| compound | system | method | remark | ΔG°(25 °C) [kJ mol⁻¹] |
|---|---|---|---|---|
| the aqueous conversion of [Zr(C4H2O4)(OH)2(H2O)2] (distorted octahedral, singlet, ligand bound by 2 carboxyl O) to [Zr(C4H2O4)(OH)2(H2O)5] (square antiprismatic, singlet, ligand bound by 1 carboxyl O) | balanced by liquid water; ligand, in any protonation state: maleate | LC-ωPBE-D3(BJ)/SMD//B3LYP-D4 with no outer waters | not checked against measurements | 58.3 |
| the aqueous conversion of [SnI(H2O)5]⁺ (pentagonal pyramidal, singlet) to [SnI(H2O)3]⁺ (seesaw, singlet) | balanced by liquid water | ωB97M-V/SMD//B3LYP-D4 with no outer waters | not checked against measurements; a structure keeps a stray imaginary mode | -18.1 |
| aqueous conversion of [Al(C2H4NO2)(H2O)4]²⁺ (octahedral, singlet, ligand bound by 1 amine N and 1 carboxyl O) to [Al(C2H5NO2)(OH)(H2O)3]²⁺ (trigonal bipyramidal, singlet, ligand bound by 1 carboxyl O, protonated at amine N) | balanced by liquid water; ligand, in any protonation state: glycinate | ωB97M-V/SMD//B3LYP-D4 with no outer waters | not checked against measurements | 22.5 |
| aqueous conversion of [Hf(H2PO4)2(H2O)6]²⁺ (square antiprismatic, singlet, ligand bound by 2 phosphoryl O, protonated at phosphoryl O ×4) to [Hf(H2PO4)2(H2O)5]²⁺ (square antiprismatic, singlet, ligand bound by 3 phosphoryl O, protonated at phosphoryl O ×4) | balanced by liquid water; ligand, in any protonation state: phosphate | ωB97M-V/SMD//B3LYP-D4 with 12 explicit outer waters and a learned potential's vibrations | not checked against measurements; unsure by about 10 kJ/mol | 29.0 |
| aqueous conversion of [Pb(C2H3O2)(OH)(H2O)] (roughly seesaw, singlet, ligand bound by 2 carboxyl O) to [Pb(C2H3O2)(OH)] (trigonal pyramidal, singlet, ligand bound by 2 carboxyl O) | balanced by liquid water; ligand, in any protonation state: acetate | ωB97M-V/SMD//B3LYP-D4 with no outer waters | not checked against measurements | -1.7 |
| aqueous conversion of [Ce(C2H3O2)2(H2O)6]²⁺ (bicapped square antiprismatic, singlet, ligand bound by 4 carboxyl O) to [Ce(C2H3O2)2(H2O)7]²⁺ (capped square antiprismatic, singlet, ligand bound by 2 carboxyl O) | balanced by liquid water; ligand, in any protonation state: acetate | PBE0-D3(BJ)/SMD//B3LYP-D4 with no outer waters | not checked against measurements | 10.2 |
| aqueous conversion of [Hg(C2H4NO2)(OH)(H2O)] (distorted seesaw, singlet, ligand bound by 1 amine N and 1 carboxyl O) to [Hg(C2H4NO2)(OH)] (T-shaped, singlet, ligand bound by 1 amine N and 1 carboxyl O) | balanced by liquid water; ligand, in any protonation state: glycinate | PBE0-D3(BJ)/SMD//B3LYP-D4 with no outer waters | not checked against measurements | -5.6 |
| aqueous conversion of [Sn(CH2N5)(OH)(H2O)2] (distorted seesaw, singlet, ligand bound by 1 ring N) to [Sn(CH2N5)(OH)(H2O)] (trigonal pyramidal, singlet, ligand bound by 1 ring N) | balanced by liquid water; ligand, in any protonation state: 5-aminotetrazolate | ωB97M-V/SMD//B3LYP-D4 with no outer waters | not checked against measurements | -0.7 |
| aqueous conversion of [VF3(OH)(H2O)2]⁻ (octahedral, triplet) to [VF3(OH)(H2O)]⁻ (trigonal bipyramidal, triplet) | balanced by liquid water | ωB97M-V/SMD//B3LYP-D4 with 12 explicit outer waters and a learned potential's vibrations | not checked against measurements; unsure by about 10 kJ/mol | 7.0 |
| aqueous conversion of [Co(C2H8N2)(OH)(H2O)3]²⁺ (octahedral, singlet, ligand bound by 2 amine N) to [Co(C2H8N2)(OH)(H2O)3]²⁺ (octahedral, quintet, ligand bound by 2 amine N) | ligand, in any protonation state: ethylenediamine | ωB97M-V/SMD//B3LYP-D4 with no outer waters | not checked against measurements | 60.8 |
| aqueous conversion of [Ce(C6H6NO6)(H2O)5] (distorted capped square antiprismatic, doublet, ligand bound by 1 amine N and 3 carboxyl O) to [Ce(C6H6NO6)(H2O)4] (dodecahedral, doublet, ligand bound by 1 amine N and 3 carboxyl O) | balanced by liquid water; ligand, in any protonation state: nitrilotriacetate | PBE0-D3(BJ)/SMD//B3LYP-D4 with no outer waters | not checked against measurements | -6.7 |
| the aqueous conversion of [Cu(C3H4N2)2(OH)(H2O)2]⁺ (square pyramidal, doublet, ligand bound by 2 ring N, protonated at ring N ×2) to [Cu(C3H4N2)2(OH)(H2O)]⁺ (square planar, doublet, ligand bound by 2 ring N, protonated at ring N ×2) | balanced by liquid water; ligand, in any protonation state: pyrazole | LC-ωPBE-D3(BJ)/SMD//B3LYP-D4 with no outer waters | not checked against measurements | -0.2 |